Simulation summary

We ran rev-vdW-DF2 on a layer of adsorbed CH3CH(CH2)CH3 on aluminum-terminated Ni2Al3 (10-11) (1.21 nm² surface supercell) (remark: not checked against measurements; a forced packing, past saturation) and found that its mean formation energy per adsorbate (5.8 per nm², against CH4(g) and H2(g)) is 2.46 eV, its mean formation energy per adsorbate (6.6 per nm², against CH4(g) and H2(g)) is 3.04 eV and its mean formation energy per adsorbate (8.3 per nm², against CH4(g) and H2(g)) is 4.87 eV.